{"compound": "gas-phase reaction Si(iPr)F3 → SiF3 + iPr", "method": "a collision-limit estimate on ωB97M(2)//PBE0-D3(BJ)", "remark": "not checked against measurements", "log₁₀ of the upper-bound high-pressure-limit rate coefficient in s⁻¹ at 200 °C": -24.0, "log₁₀ of the upper-bound high-pressure-limit rate coefficient in s⁻¹ at 300 °C": -16.4, "log₁₀ of the upper-bound high-pressure-limit rate coefficient in s⁻¹ at 400 °C": -11.0}
{"compound": "gas-phase dissociative ionization e⁻ + ZnEt2(NMe3) → ZnEt2 + NMe3⁺ + 2 e⁻", "method": "PBE0-D3(BJ)//ωB97X-D3(BJ)", "remark": "not checked against measurements", "thermochemical threshold at 0 K [eV]": 7.97}
{"compound": "C", "space_group": "Fd3̄m, #227", "system": "substitutional Mo atom (Mo_C), net spin 1 μB at charge +1 and 2 μB at charge 0", "method": "DD-r²SCAN", "remark": "such values missed their lab check", "reorganization energy in charge state +1, from the optimized geometry of charge state 0 [eV]": 0.07, "S (q = +1, from the q = 0 geometry)": 1.2, "effective phonon energy at charge +1, +1/0 configuration coordinate [meV]": 62, "reorganization energy in charge state 0, from the optimized geometry of charge state +1 [eV]": 0.12, "S (q = 0, from the q = +1 geometry)": 1.5, "effective phonon energy at charge 0, +1/0 configuration coordinate [meV]": 78}
{"compound": "amorphous In-Ga-Zn-O (In:Ga:Zn = 1:2:1)", "system": "Ga atom (neighbours O at 1.83, 1.85 and 1.89 Å; H at 1.60 Å; nearest metal Ga at 3.17 Å; 1.6 Å from the defect) at an O vacancy holding one H (charge 0; as H on metal; the missing O was bonded to 1 In, 2 Ga and 1 Zn; nearest metals Ga at 1.7 Å, In at 1.8 Å, Ga at 2.1 Å, Zn at 2.6 Å and Zn at 3.6 Å)", "method": "HSE06 on r²SCAN geometries", "remark": "not checked against measurements; a learned potential made the glass; this method's Ga and In couplings were 30 to 70% too small in two measured radicals; the isotropic part lacks core polarization; this form is never the stable one in HSE06", "isotropic ⁶⁹Ga hyperfine interaction A_iso [MHz]": 489, "smallest-magnitude principal value of the ⁶⁹Ga hyperfine tensor [MHz]": 463, "intermediate-magnitude ⁶⁹Ga A-tensor principal component [MHz]": 463, "⁶⁹Ga hyperfine tensor eigenvalue of greatest magnitude [MHz]": 541}
{"compound": "clean Mo(110) single-crystal surface", "system": "ordered monolayer of the thiol C12H26S (R-SH → RS* + ½ H2, R = dodecyl), 4.09 molecules per nm², 2 per cell", "method": "BEEF-vdW on rev-vdW-DF2 geometries", "remark": "this kind of calculation missed its lab check; such changes were mostly too negative", "overlayer-induced change in work function ΔW [eV]": -1.79}
{"compound": "F-terminated α-Al₂O₃(0001) (15.3 F/nm²)", "system": "reaction Al* + 3 F* + 2 C2H6(g) → Al vacancy + AlF(C2H5)2(g) + 2 HF(g) at a top Al atom (originally bonded to 3 O and 3 F), 1.37 nm² cell", "method": "ωB97M-V//r²SCAN+rVV10", "remark": "r2SCAN+rVV10 missed its lab check on which materials etch", "total reaction energy per atom removed [eV]": 8.55}
{"compound": "hydroxylated monoclinic ZrO₂(1̄11) surface (4.5 bridging OH/nm²)", "system": "surface O atom (bonded to 3 Zr, and to Zr of the adsorbate; 0.9 Å below the adsorbate-free surface's top heavy atom) beside the adsorbed product of the step O-H* + Zr(NEtMe)4 → O-Zr(NEtMe)3* + HNEtMe, coverage 0.75 per nm²", "method": "PBEsol ΔSCF on r²SCAN+rVV10 geometries", "remark": "its lab check passed, but had no case like this; the product may have lower forms", "O 1s core-level binding energy (CLBE, from the surface's pre-adsorption vacuum level, aligned to one measured peak) [eV]": 534.66, "O 1s CLS relative to the substrate component [eV]": -0.17}
{"compound": "unsupported 6-cation-layer slab model of the rutile (P42/mnm) TiO₂ (100) surface", "system": "2×2 cell, with 1 NH3 taken up on each face per 54 Å² cell", "method": "one-shot HSE06 on r²SCAN+rVV10 orbitals and geometries", "remark": "not checked against measurements; sensitive to the arrangement of H; one-shot gaps come out too wide in this compound; the k-mesh can miss a band edge", "electron affinity referenced to the mean vacuum level of the two surfaces [eV]": 3.21, "calculated energy gap (counting any surface states) [eV]": 4.16}
{"compound": "a-InGaZnO₄ (low density, 5.24 g/cc)", "system": "Zn atom (neighbours O at 1.93, 1.96, 2.05 and 2.18 Å; nearest metal Ga at 2.78 Å; 3.12 Å from the defect) at interstitial H (charge +1; as a hydroxyl; nearest metals In at 2.6 Å, In at 2.7 Å, Ga at 3.0 Å, Ga at 3.1 Å and Zn at 3.1 Å)", "method": "HSE06 on r²SCAN geometries", "remark": "such values missed their lab check; a learned potential made the glass", "⁶⁷Zn NMR quadrupolar coupling parameter C_Q [MHz]": -30.6, "η (EFG)": 0.46}
{"compound": "RuAl", "space_group": "Pm3̄m, #221", "system": "freestanding 2.95 nm (110) film, 14 atomic layers, with 7.9 H atoms/nm² adsorbed in an ordered layer on the top face, 300 K, current along [1-10]", "method": "PBEsol on rescaled r²SCAN geometries", "remark": "not checked against measurements; a slightly lower magnetic state may exist", "Sharvin conductance per unit width [G₀/nm]": 32.4, "Sharvin conductance per unit area [×10¹⁵ S/m²]": 0.851, "ballistic conductance per unit area relative to bulk": 0.621, "conductivity normalised by its bulk value at the same constant τ": 0.526}
{"compound": "amorphous oxide of In and Zn in the atomic ratio 1:2", "system": "Zn atom (bonded to 4 O; 3.70 Å from the defect) at an O vacancy holding one H (charge +1; as H on metal; the missing O was bonded to 3 In and 1 Zn; nearest metals Zn at 2.1 Å, In at 2.1 Å, In at 2.6 Å, In at 3.1 Å and In at 3.2 Å)", "method": "r2SCAN meta-GGA", "remark": "not checked against measurements; a learned potential made the glass; without the cell's charged background, about 0.2 eV higher per unit of positive charge; with the core hole its sign may differ", "initial-state Zn 1s core-level binding energy shift relative to the Zn average in the defect-free film [eV]": -0.03, "Zn 1s binding energy shift in the initial-state approximation, relative to the same atom without the defect [eV]": 0.00}
{"compound": "gaseous (CH3)2SiOSi(CH3)2OCH3", "method": "ωB97M-V//ωB97X-D3(BJ)", "remark": "not checked against measurements", "adiabatic IP (cation undergoes rearrangement) [eV]": 4.64}
{"compound": "gaseous AlMeEt⁺", "system": "singlet, cation of: ethyl(methyl)aluminium", "method": "ωB97X-D3(BJ)", "Hirshfeld atomic charge of Al [e]": 0.94, "Hirshfeld (stockholder) charge of the coordinated methyl group [e]": 0.01, "charge on the ethyl moiety from Hirshfeld population analysis [e]": 0.05}
{"compound": "gaseous WOCl4", "system": "10 Pa in 100 Pa of N2", "method": "ωB97M(2)//PBE0-D3(BJ)", "remark": "not checked against measurements", "log₁₀ of the equilibrium monomer fraction on a formula-unit basis at 100 °C": 0.0, "log₁₀ of the equilibrium monomer fraction on a formula-unit basis at 200 °C": 0.0, "log₁₀ of the equilibrium monomer fraction on a formula-unit basis at 300 °C": 0.0, "log₁₀ of the equilibrium monomer fraction on a formula-unit basis at 400 °C": 0.0}
{"compound": "lacunar spinel GaNb₄S₈", "system": "r2SCAN structure", "method": "HSE06 + Boltzmann transport with a constant relaxation time", "remark": "the same calculation in r2SCAN missed its lab check on Hall coefficients for a constant mean free path", "ordinary RH (295 K, B → 0) [×10⁻¹⁰ m³/C]": -15.7}
{"compound": "the aqueous cleavage of the Si-N bond of Si(NH2)2-NH in the ring Si(NH2)2NH(SiH2NH)2 (a cluster model of silicon nitride) by OH⁻", "system": "3 further explicit waters, etchant at 1 mol/L, associative path", "method": "ωB97M-V/C-PCM//B3LYP-D4", "remark": "this method missed its lab check", "Gibbs energy of the fourth transition state relative to the separated reactants (Si-N breaks and 2 H transfers, 25 °C) [kJ/mol]": 90.4, "ΔG of the product complex vs. separated reactants (25 °C) [kJ mol⁻¹]": -29.8}